Calculated properties

[rev-vdW-DF2//r2SCAN+rVV10] GaN(0001) with Cl:Ga(top) = 3:4, etch step *GaCl + *N + HF(g) + HF(g) → *GaCl-F + *N-H + HF(g), where F is shared with Ga and Ga (HF splitting its H-F bond over GaCl and N, with a second HF as the proton's relay), at a site where one N atom starts bonded to Ga at 1.93, Ga at 1.94, Ga at 1.95, Ga at 1.98 Å, 1.05 nm² cell (remark: not checked against measurements; a higher saddle may lie on the way; other bonds change too; the polar slab has an unscreened field; the saddle covers only a later part of the step): activation energy from the adsorbed state = 1.84 eV, energy of the TS referenced to the separated reactants = 1.13 eV, highest overall barrier between any state and a later state, with the desorption step counted = 1.84 eV
[RPBE//r2SCAN+rVV10] adsorbate-free GaP(110), etch step CHF3(g) → CHF2 (on 1 P) + F (on 1 Ga) (CHF3 breaking its C-F bond), 1.25 nm² cell (remark: not checked against measurements): activation energy from the adsorbed state = 1.54 eV, energy of the TS referenced to the separated reactants = 1.66 eV, reverse barrier = 1.98 eV, overall barrier (largest rise from any state to a later one) = 1.66 eV
[r2SCAN+rVV10] α-cristobalite SiO2(101) with 4.9 single Si-OH groups per nm², reaction O-VO(OiPr)2* + H2O + H2O → O-VO(OH)(OiPr)* + iPrOH + H2O (co-reactant's ligand exchange; following O-H* + VO(OiPr)3 → O-VO(OiPr)2* + iPrOH; the grafted V is bonded to one O of the surface), 1.63 nm² cell (remark: this method missed its lab check on barriers; a higher saddle may lie on the way): activation energy from the adsorbed state = 0.77 eV, apparent barrier referenced to separated reactants = -0.61 eV, reverse activation energy from the adsorbed products = 0.29 eV, energetic span δE, max(Ej − Ei) with state j after state i, desorption included = 1.79 eV
[ωB97M-V//r2SCAN+rVV10] hydroxylated monoclinic HfO2(-111) with 2.3 terminal and 2.3 bridging OH/nm², reaction O-H* + O-AlMe(OiPr)* → (O)2Al(OiPr)* + CH4 (later ligand exchange; following O-H* + AlMe2(OiPr) → O-AlMe(OiPr)* + CH4; the grafted Al is bonded to one O and one OH of the surface), 1.31 nm² cell (remark: r2SCAN+rVV10 missed its lab check on barriers): activation energy Ea = 1.91 eV, reverse activation energy from the adsorbed products = 1.12 eV
[HSE06-D3(BJ)//r2SCAN+rVV10 with a CCSD(T) cluster correction] 2×1-reconstructed Ge(001), otherwise H-terminated, reaction SnH2* → Sn* + H2(g) (elimination from an adsorbed fragment; the group's H leaves with one of its own H atoms) bridging neighbouring atoms of two dimers in one row (Ge and Ge), 2.56 nm² cell (remark: not checked against measurements): activation energy Ea = 1.70 eV, reverse activation energy from the adsorbed products = 1.41 eV
[rev-vdW-DF2//r2SCAN+rVV10] uncovered Al(111) surface, reaction SiH4 → SiH3* + H* (dissociative adsorption), 1.10 nm² cell (remark: r2SCAN+rVV10 missed its lab check on barriers; a barrierless path may exist; a higher saddle may lie on the way): activation energy from the adsorbed state = 0.72 eV, apparent barrier referenced to separated reactants = 0.52 eV, reverse barrier = 0.41 eV, overall energy barrier (largest rise from any state to a later one) = 0.72 eV
[r2SCAN+rVV10] 1L MoS2, etch step O3(g) → O (on 1 S) + O2 (near the surface, with no covalent bond to it) (O3 breaking its O-O bond), 1.40 nm² cell (remark: not checked against measurements; a spin crossing wasn't calculated): activation energy from the adsorbed state = 0.59 eV, energy of the TS referenced to the separated reactants = 0.32 eV, overall barrier (largest rise from any state to a later one) = 0.59 eV
[r2SCAN+rVV10] H-covered InN(0001) surface, reaction In(CH3)3(g) + H* → In(CH3)2* + CH4(g) (exchange with a surface group; the molecule's C atom bonds to the surface group's H atom, and the rest of the molecule stays on the surface) at a surface In atom, H on three top atoms in four, 1.30 nm² cell (remark: not checked against measurements; a carrier lies partly on the slab's underside; other bonds change too): E_act, measured from the start of the reaction coordinate = 1.54 eV, apparent barrier referenced to separated reactants = -0.05 eV
[HSE06-D3(BJ)//r2SCAN+rVV10 with a ωB97M-V cluster correction] diamond(100)-(2×1), with one H on each dimer atom, etch step (*C)2(*CH)CH + HF(g) → (*C)2CHF + *CH2 (HF breaking the C-C dimer bond), 1.01 nm² cell (remark: r2SCAN+rVV10 missed its lab check on barriers): activation energy from the adsorbed state = 3.08 eV, ΔE‡ measured from the separated reactants = 2.95 eV, reverse barrier = 1.45 eV
[rev-vdW-DF2 on r2SCAN+rVV10 geometries] vitreous ZrSiO4, reaction Zr-O + NH3 → Zr-NH2 + H-O of one molecule with one Zr-O bond, at one 2.24 Å bond picked as typical, with the attacked Zr bonded to 6 O, and the leaving O to 1 Si and 2 Zr at angles of 106° and 129° to the bond (remark: barely checked against measurements; a learned potential made the glass; other bonds change too; probably about 0.2 eV too low, to judge by coupled cluster on molecules; the search is unsure in glasses with a metal; includes the molecule's move from another atom, where it may react more easily; the attacked bond doesn't fully break): activation barrier ΔE‡ referenced to the molecule's most stable precursor state at the bond = 3.47 eV
[rev-vdW-DF2//r2SCAN+rVV10] β-Si3N4(0001) terminated with 6.0 OH and 6.0 NH groups per nm², reaction O-H* + AlMe3 → O-AlMe2* + CH4 (first ligand exchange), 1.50 nm² cell (remark: r2SCAN+rVV10 missed its lab check on barriers): activation energy from the adsorbed state = 0.58 eV, E(TS) − E(separated reactants) = -0.44 eV, reverse activation energy relative to the adsorbed products = 1.71 eV
[ωB97M-V//r2SCAN+rVV10] fluorinated α-Al2O3(0001), with 10.2 F per nm², ligand transfer F* + AlCl(CH3)2 → CH3* + AlFCl(CH3), which hands CH3 to a top Al atom (originally bonded to 2 O and 2 F; already with 1 CH3 in place of as many F), 1.37 nm² cell (remark: r2SCAN+rVV10 missed its lab check on barriers; a higher saddle may lie on the way; a lower path may exist; the saddle may be that of another motion; the starting surface has a lower form): activation energy from the adsorbed state = 2.07 eV, energy of the TS referenced to the separated reactants = 0.39 eV, reverse activation energy from the adsorbed products = 0.77 eV